harmonic transition-state theory on r²SCAN+rVV10//rev-vdW-DF2 gives the reaction Ru(cod)(CO)3* → Ru(cyclo[CCH2CH2CHCHCH2CH2CH])(CO)3* + H* on Ru(0001) precovered with 7.5 CO per nm² (1.59 nm² cell, cod: 1,5-cyclooctadiene) (remark: the same calculation in rev-vdW-DF2 missed its lab check on clean surfaces' barriers; may be too fast, as any rise to the separated fragments isn't counted) a log10(s_r) at 300 °C, with s_r the reactive sticking coefficient without blocking by the layer of 0.0.

DD-PBE0 on r²SCAN geometries predicts that nickel interstitial in amorphous ZrO2 (q = +2 e, averaged over the simulation cells) (remark: not checked against measurements; a learned potential made the glass; a lower path may be missing) has a diffusion barrier for 10 Å of travel starting at the global-minimum site of 3.07 eV.

HSE06 ΔSCF on r²SCAN geometries gives an O atom (neighbours Zn at 1.95 Å (which has 4 O), Ga at 1.95 Å (5 O), Ga at 2.02 Å (5 O), Zn at 2.03 Å (4 O)) in amorphous 1:2:1 indium-gallium-zinc oxide (pristine, quenched model 8) (remark: not checked against measurements; a learned potential made the glass) an O 1s core-level binding energy shift relative to the O average in the defect-free film of 0.76 eV.

DFT-HSE06 gives Si on Zr's site next to Y on Zr's site in monoclinic ZrO2 (P21/c) (charge 0, spin 1/2, about C1 symmetry, nucleus: Zr with 7 O at 2.05 to 2.22 Å, 2.19 Å from the atom with the most spin) (remark: a lower, rearranged state exists; the isotropic part is numerically unsure by about 3 MHz; the isotropic part lacks core polarization) a smallest-magnitude principal value of the ⁹¹Zr hyperfine tensor of 12.6 MHz, an intermediate-magnitude principal value of the ⁹¹Zr hyperfine tensor of 14.7 MHz and a largest-magnitude principal value of the ⁹¹Zr hyperfine tensor of 15.8 MHz.

DFT-HSE06 gives Cu on Zn's site next to Mg on Zn's site in wurtzite ZnO (P63mc) (charge 0, spin 1/2, about C1 symmetry, nucleus: Mg with 4 O at 1.95 to 1.97 Å, part of the defect, 3.24 Å from the atom with the most spin) (remark: the isotropic part lacks core polarization) an isotropic part of the ²⁵Mg hyperfine tensor of 0.23 MHz and a b(²⁵Mg) = (A∥ − a)/2 of -0.13 MHz.

PBE0-D3(BJ)/SMD//B3LYP-D4 gives the aqueous cleavage of the Sc-O bond of Sc(OH)2(H2O)-OSi(OH)3 (a cluster model of a silicate of Sc) by HF2⁻ (3 further explicit waters, etchant at 1 mol/L, a path on which the metal first binds the new group) (remark: this method missed its lab check; the change with temperature is unreliable; the metal has fewer neighbors than in many solids, so may react far more easily than its film; the metal may hold too few waters; ωB97M-V's barriers on metals are below measured ones; forms with a further bridge, which can be much lower, were left out) a common logarithm of the transition-state theory (TST) rate per bond per second in 1 molar etchant at 80 °C of 7.0.

LAK on r²SCAN geometries gives an O atom (bonded to 2 Ga and 1 Zn; 3.86 Å from the defect) at an O vacancy (charge 0; the missing O was bonded to 2 Ga and 1 Zn; nearest metals Ga at 1.3 Å, Ga at 1.5 Å, Zn at 3.1 Å, Ga at 3.9 Å and In at 3.9 Å) in a-InGaZnO4 at a low density of 5.24 g/cm³ (remark: such values missed their lab check; a learned potential made the glass) a ¹⁷O NMR quadrupolar coupling parameter C_Q of 4.95 MHz.

DFT-r2SCAN gives Li on Al's site next to S on N's site in wurtzite AlN (P63mc) (in its lowest form at each charge) (remark: not checked against measurements) an Ω_rel at q = 0 of 12.9 Å³, a slope of the defect formation energy versus biaxial strain in the (001) plane (tensile positive) for charge state 0 of -309 meV/%, a strain derivative of the defect formation energy for uniaxial stress along [100] (tensile strain positive), charge state 0, minimum over defect orientations of -118 meV/% and a highest slope of formation energy vs. tensile strain among defect orientations, uniaxial stress along [100], charge 0 of -106 meV/%.

DFT-r2SCAN gives the V_Hf–I complex in hafnium nitride (HfN) (Fm-3m) (remark: not checked against measurements; the lowest interstitial has a host atom off its site, which may take a high barrier to reach; the small cell strains the interstitial, raising its energy) a base-10 logarithm of the number of vacancies per host atom needed to bind half of the iodine atoms at 100 °C of -93.2, a base-10 logarithm of the number of vacancies per host atom needed to bind half of the iodine atoms at 400 °C of -51.4 and a base-10 logarithm of the number of vacancies per host atom needed to bind half of the iodine atoms at 800 °C of -32.1.

DFT-r2SCAN predicts that the Be_C-Mg_C associate in cubic diamond (C) (most stable geometry for each charge state) has a relaxation volume at charge -1, Fermi level at the top of the valence band of 10.9 Å³, a relaxation volume for q = -1, E_F at the CBM of 10.0 Å³, a lowest (most negative or least positive) strain derivative of the formation energy among defect orientations, (001) biaxial tension, charge state -1, Fermi level at the valence band maximum of -593 meV/%, an upper bound over defect orientations of the formation energy change per unit tensile biaxial strain in the (001) plane, charge -1, Fermi level at VBM of -521 meV/%, a strain sensitivity of the defect formation energy under [110] uniaxial tensile stress, signed minimum over orientations (q = -1, Fermi level at VBM) of -379 meV/% and a maximum strain derivative of the defect formation energy over orientations, uniaxial tension along [110], charge state -1, Fermi level at the VBM of -206 meV/%.

HSE06 on r²SCAN geometries gives an O atom (bonded to 3 Ga and 1 Zn; to 2 Ga and 1 Zn without the defect; 3.81 Å from the defect) at interstitial H (charge -1; as a hydroxyl; nearest metals Zn at 2.6 Å, Ga at 2.6 Å, Zn at 2.7 Å, Zn at 2.8 Å and Ga at 2.9 Å) in amorphous Ga-Zn oxide (Ga:Zn = 1:1) (remark: such values missed their lab check; a learned potential made the glass; metals trap two of the electrons) a ¹⁷O NMR quadrupolar coupling parameter C_Q of 1.59 MHz.

rev-vdW-DF2//r²SCAN+rVV10 gives the reaction O(surface) + 2 HF(g) → 2 F(surface) + H2O(g) on initially clean, siloxane-terminated α-quartz SiO2(0001) with 3.5 O/nm² replaced by F (2 F per O) (in-plane supercell area: 1.44 nm2) (remark: not checked against measurements; a rebuilt layer, which a real surface needn't reach) a mean ΔE_rxn from 2.8 nm⁻² up to this coverage of -1.65 eV.

r²SCAN+rVV10 gives the band of the C-H stretch of CH bonded to two C and Ru (5 modes per cell) at the reacting site after the step RuCp2 → Ru(C5H5)* + C5H5* on bare Ta(110) (1.2 nm² cell) (remark: the product may have lower forms) an average length of the stretching bonds of 1.081 Å and a longitudinal interatomic force constant (Cartesian IFC) of the bond of 33.8 eV/Å².

harmonic transition-state theory on optB88-vdW//rev-vdW-DF2 predicts that SiH2Cl2* → SiHCl2* + H* over Ni-terminated δ-Ni2Si(100) (axes b < a < c) in the presence of 13.4 Si per nm² (periodic surface cell of 1.05 square nanometres) (remark: the same calculation in rev-vdW-DF2 missed its lab check on clean surfaces' barriers; the surface itself rearranges) has a log10(k_f/s⁻¹) at 200 °C of 5.4, a log10(k_f/s⁻¹) at 300 °C of 6.6, a log10(k_f/s⁻¹) at 400 °C of 7.4, a base-10 logarithm of the per-site reverse rate constant in s⁻¹ at 300 °C and unit coverages of -3.4 and a log10 of the reactive uptake coefficient per gas-surface collision at T = 300 °C of -4.9.

HSE06 on r²SCAN+rVV10 geometries predicts that polar orthorhombic (Pca21) Hf0.5Zr0.5O2 with Zn on 3.12% of the cation sites and compensating vacancies on 1.56% of the O sites (polar-phase (111) in-plane lattice, ε_∥ = -2%, this phase in its lowest-energy epitaxial orientation, single quasirandom Zr16Hf15ZnO63 supercell) (remark: not checked against measurements) has an energy relative to the polar o-phase (Pca2_1) film of 0.0 meV per formula unit.

r²SCAN+rVV10 gives the reaction Ga(CH3)3(g) + NH2* → NH(Ga(CH3)2)* + CH4(g) (exchange with a surface group; the two bonds swap partners) at a surface Ga atom on otherwise clean (10-10)-oriented GaN surface (H adsorbed on a neighbouring N atom, 1.32 nm² slab cell) (remark: not checked against measurements) an adsorption energy before reaction (negative if bound) of -1.67 eV, an overall reaction energy, from separated reactants to separated products of -1.48 eV, a reaction energy from separated reactants to adsorbed products, before desorption of -1.83 eV and an E_des of the gaseous product of 0.35 eV.